First-principles data

Compound & Symmetry & System & Theory & Result \\
\hline
K2GeBr4Cl2 & I4/mmm & - & HSE06 & theoretical minimum direct energy gap 1.83 eV; theoretical E$_{gap}$ with SO coupling 1.78 eV \\
ordered Hg$_{0.5}$Cd$_{0.5}$Te & No. 115 & cadmium-on-tellurium antisite defect (Cd$_\text{Te}$) & the study of a defect in DD-RSH-CAM (with r²SCAN+rVV10's lattice and size correction) & E$_{C}$ − E$_{D}$ (DD-RSH-CAM) 0.65 eV; DD-RSH-CAM depth of the defect's deepest level from the nearer band edge 0.31 eV \\
Mg$_{2}$GeSe$_{4}$(1 0 0) slab & No. 62 & - & r²SCAN & surface energy per unit area 0.3 J/m^2 \\
ordered In$_{0.5}$Al$_{0.5}$P & No. 115 & cadmium at the indium position (Cd$_\text{In}$) & the study of a defect (r²SCAN, against HSE06's band edges) & ΔH$_{f}$ of the defect at E$_{F}$ = E$_{VBM}$ + E$_{g}$/2 in its most favorable growth limit 0.23 eV \\
Zr$_{2}$YN$_{3}$(01$\bar{1}$2) slab & No. 164 & - & r²SCAN+rVV10 & E$_{vac}$ − E$_{F}$ 1.9 eV \\
ZnAg$_{3}$Sc$_{4}$ & No. 123 & - & r²SCAN & V/N 20 Å^3/atom \\
OsMgO$_{4}$ & No. 65 & - & r²SCAN & formation energy per atom -1.7 eV atom⁻¹ \\
CuGaSeS & Cc & neutral Cu vacancy & r²SCAN & M$_{tot}$(with vacancy) − M$_{tot}$(pristine) 0.00 μB \\
Pd$_{3}$Co$_{4}$ & No. 139 & - & r²SCAN & surface energy of the most stable facet and termination 1.38 J/m^2; work function Φ for the most stable facet and termination 4.66 eV \\
NiLuSi$_{2}$ & No. 63 & - & r²SCAN & total magnetic moment per atom 0.0 Bohr magnetons per atom \\
In$_{2}$PdCa & No. 63 & - & r²SCAN & V/N 23 Å^3/atom \\
Pt$_{4}$Sc$_{3}$Li & No. 123 & - & r²SCAN+rVV10 & shear modulus G 55 GPa; Young's modulus 147 GPa \\
CuMgVO4 & Cmcm & - & DD-r²SCANH with spin-orbit coupling & theoretical energy band gap 2.9 eV \\
Pb$_{8}$Te & No. 139 & - & r²SCAN+rVV10 & V/N 30 Å^3/atom \\
Zr10AlSb6O & P-31m & - & r²SCAN & ρ 7.52 g cm⁻³; energy of cohesion 5.28 eV atom⁻¹; electronic DOS g(E$_{F}$) 0.538 per eV per atom \\
yttrium oxynitrate & No. 54 & - & r²SCAN+D4 & ρ 4.02 g cm⁻³; decomposition energy ΔE$_{d}$ (compound minus competing phases) -18 meV atom⁻¹ \\